compound & symmetry & system & method & result \\
\hline
Si$_{2}$GeSn & Fmm2 & - & DFT (r2SCAN) & unit cell dimension a 4.050 Å; unit-cell parameter b 9.707 Å; unit-cell parameter c 10.33 Å; crystal density 4.047 g cm⁻³; nearest-neighbor distance averaged over all atoms 2.448 Å; d$_{min}$(Sn–first shell) 2.591 Å \\
SiGe & P-6m2 & at 6 GPa & DFT (r2SCAN) & unit cell dimension a 3.825 Å; unit-cell parameter c 6.325 Å; crystal density 4.175 g cm⁻³; nearest-neighbor distance averaged over all atoms 2.333 Å; d$_{min}$(Si–first shell) 2.319 Å; longest Si–neighbour distance in the first coordination sphere 2.348 Å \\
Al$_{2}$NP & R3m & under biaxial strain of -3.6% in the (0001) plane & r2SCAN+D3(BJ) & unit cell dimension a 3.319 Å; unit-cell parameter c 17.60 Å; crystal density 2.936 g cm⁻³; nearest-neighbor distance averaged over all atoms 1.996 Å; d$_{min}$(P–first shell) 2.215 Å; longest P–neighbour distance in the first coordination sphere 2.323 Å \\
CuAgB$_{2}$S$_{2}$Se$_{2}$ & C2 & under biaxial strain of +1.6% in the (010) plane & DFT (r2SCAN) & unit cell dimension a 7.696 Å; unit-cell parameter b 8.964 Å; unit-cell parameter c 5.309 Å; crystal density 5.157 g cm⁻³; nearest-neighbor distance averaged over all atoms 2.110 Å; d$_{min}$(B–first shell) 1.936 Å \\